Calculated properties

LaCN2F (#63), Lu substituting for La, 1/6 substitution; HSE06; lattice constant a: 3.758 Å; lattice parameter b: 8.954 Å; lattice parameter c: 7.738 Å; ⟨d⟩ from the doped site to its 9 NNs: 2.509 Å; relative change in mean atomic volume: -1.782 %
HfNiSi2 (#129), Au substituting for Ni, 1/8 substitution; r2SCAN; lattice constant a: 3.684 Å; lattice parameter c: 8.849 Å; ⟨d⟩ from the doped site to its 12 NNs: 2.687 Å; relative change in mean atomic volume: 1.696 %
YRh2Sn (#194); r2SCAN; lattice constant a: 4.456 Å; lattice parameter c: 8.998 Å
NaAgIn2Te4 (#121); r2SCAN; lattice constant a: 6.423 Å; lattice parameter c: 13.95 Å
KNaLi2S2 (#99), Sr substituting for K, 1/4 substitution; r2SCAN; lattice constant a: 4.143 Å; lattice parameter c: 7.164 Å; relative change in mean atomic volume: 3.405 %
Zr5Ti2N7 (#139), Ta substituting for Zr (site 2 of 3), 20% Ta-doped; r2SCAN; lattice constant a: 3.164 Å; lattice parameter c: 31.33 Å; ⟨d⟩ from the doped site to its 6 NNs: 2.243 Å; relative change in mean atomic volume: -2.026 %
Ti2Ag (#139), Y substituting for Ag, 1/9 substitution; r2SCAN; lattice constant a: 2.904 Å; lattice parameter c: 12.48 Å; ⟨d⟩ from the doped site to its 12 NNs: 3.008 Å; relative change in mean atomic volume: 2.707 %
RuPt2Al4 (R-3m), Co substituting for Pt, 1 in 8; r2SCAN; lattice constant a: 4.196 Å; lattice parameter c: 20.48 Å; ⟨d⟩ from the doped site to its 11 NNs: 2.600 Å; relative change in mean atomic volume: -1.371 %
NiAs-type VS (P63/mmc); r2SCAN; lattice constant a: 3.176 Å; lattice parameter c: 6.067 Å; density: 5.202 g/cm3; avg. NN distance rNN: 2.380 Å; average nearest-neighbor distance around V (CN = 6): 2.380 Å [expt.: a = 3.36, c = 5.81 Å (NiAs type, composition may deviate from nominal), density = 4.89 g/cm³ (hexagonal, theoretical density)]
PbSnPo2 (#166); HSE06; lattice constant a: 4.642 Å; lattice parameter c: 22.79 Å; density: 8.711 g/cm3; avg. NN distance rNN: 3.269 Å; smallest interatomic separation: 3.253 Å
Zr2MnCu (#123); PBEsol; lattice constant a: 3.180 Å; lattice parameter c: 6.400 Å
Cd4SSeTe2 (I-42m); r2SCAN; lattice constant a: 6.301 Å; lattice parameter c: 12.50 Å
α-iron disilicide, Re substituting for Fe, 1/8 substitution; PBEsol; lattice constant a: 2.714 Å; lattice parameter c: 5.122 Å; ⟨d⟩ from the doped site to its 8 NNs: 2.442 Å; relative change in mean atomic volume: 3.179 %
Ag4TeO4S (#198), Bi substituting for S, 1/4 substitution; r2SCAN; lattice constant a: 8.824 Å; ⟨d⟩ from the doped site to its 4 NNs: 2.014 Å; relative change in mean atomic volume: 2.911 %
Cs3MoO3F3 (#146), S substituting for O, 1/9 substitution; HSE06; lattice constant a: 6.780 Å; lattice parameter c: 16.95 Å; average distance from the dopant site to its nearest neighbor: 2.256 Å; relative change in mean atomic volume: 3.839 %
CaMg8 (#139), Zn substituting for Mg (next to 1 Ca and 11 Mg), 1/24 substitution; r2SCAN; lattice constant a: 9.603 Å; lattice parameter c: 4.685 Å; ⟨d⟩ from the doped site to its 12 NNs: 3.159 Å; relative change in mean atomic volume: -1.707 %
Cu2CdSnTe4 (I-42m), Se substituting for Te, 1 in 16; r2SCAN; lattice constant a: 6.234 Å; lattice parameter c: 12.30 Å; ⟨d⟩ from the doped site to its 4 NNs: 2.560 Å; relative change in mean atomic volume: -1.226 %
Cu2InO4 (#88); r2SCAN; lattice constant a: 5.496 Å; lattice parameter c: 9.533 Å
Ru2Si (#12); PBEsol; lattice constant a: 10.08 Å; lattice parameter b: 2.821 Å; lattice parameter c: 5.620 Å; density: 9.931 g/cm3; avg. NN distance rNN: 2.407 Å; angle β between the conventional lattice vectors a and c: 105.6 deg [expt.: Ru2Si (orthorhombic, Pnma): density = 9.75 g/cm³]
Cu2ZnSiSe4 (Pmn21), Ge substituting for Si, 1 in 4; r2SCAN; lattice constant a: 7.764 Å; lattice parameter b: 6.787 Å; lattice parameter c: 6.465 Å; ⟨d⟩ from the doped site to its 4 NNs: 2.396 Å; relative change in mean atomic volume: 0.778 %
FrRb2TaTe4 (#121); HSE06; lattice constant a: 8.921 Å; lattice parameter c: 9.465 Å; density: 4.785 g/cm3; avg. NN distance rNN: 3.030 Å; smallest interatomic separation: 2.618 Å
BaMnAl3 (#221), Ca substituting for Ba, 1/8 substitution; r2SCAN; lattice constant a: 4.736 Å; ⟨d⟩ from the doped site to its 12 NNs: 3.286 Å; relative change in mean atomic volume: -1.308 %
TiTa3RuCo7 (R3m); PBEsol; lattice constant a: 4.705 Å; lattice parameter c: 23.41 Å
FrTl3I4 (#65), Pb substituting for Tl (site 1 of 2), 1/12 substitution; r2SCAN; lattice constant a: 10.39 Å; lattice parameter b: 14.56 Å; lattice parameter c: 5.068 Å; ⟨d⟩ from the doped site to its 6 NNs: 3.304 Å; relative change in mean atomic volume: -0.776 %
geikielite (magnesium titanium trioxide), Sn substituting for Mg, 1/8 substitution; HSE06; lattice constant a: 5.096 Å; lattice parameter c: 14.04 Å; ⟨d⟩ from the doped site to its 6 NNs: 2.322 Å; relative change in mean atomic volume: 3.419 %
ordered CdSe0.75Te0.25 (#160), Br substituting for Se (site 3 of 3), 1/12 substitution; r2SCAN; lattice constant a: 4.447 Å; lattice parameter c: 43.40 Å; ⟨d⟩ from the doped site to its 4 NNs: 2.927 Å; relative change in mean atomic volume: 1.983 %
Fe2O3 (R-3c), Br substituting for O, 1 in 24; r2SCAN; lattice constant a: 5.037 Å; lattice parameter c: 13.72 Å; ⟨d⟩ from the doped site to its 4 NNs: 2.287 Å; relative change in mean atomic volume: 16.07 %
InAl4As3Sb2 (C2); r2SCAN; lattice constant a: 13.23 Å; lattice parameter b: 5.950 Å; lattice parameter c: 9.394 Å
CaFeCoC2 (#119), Sr substituting for Ca, 1/5 substitution; r2SCAN; lattice constant a: 3.405 Å; lattice parameter c: 10.11 Å; ⟨d⟩ from the doped site to its 22 NNs: 3.113 Å; relative change in mean atomic volume: 1.875 %
Rb2H2SeO2Cl4 (#36), S substituting for O (3-fold site), 1/8 substitution; r2SCAN; lattice constant a: 10.44 Å; lattice parameter b: 9.969 Å; lattice parameter c: 9.486 Å; average distance from the dopant site to its nearest neighbor: 2.047 Å; relative change in mean atomic volume: 2.513 %
HfTiSe3Te (P3m1), Bi substituting for Te, 1 in 4; r2SCAN+D3(BJ); lattice constant a: 3.664 Å; lattice parameter c: 12.67 Å; ⟨d⟩ from the doped site to its 3 NNs: 3.063 Å; relative change in mean atomic volume: -0.729 %
Ca4AuAg2In (#166), Cd substituting for Au, 1/4 substitution; r2SCAN; lattice constant a: 5.256 Å; lattice parameter c: 25.73 Å; ⟨d⟩ from the doped site to its 8 NNs: 3.250 Å; relative change in mean atomic volume: 1.248 %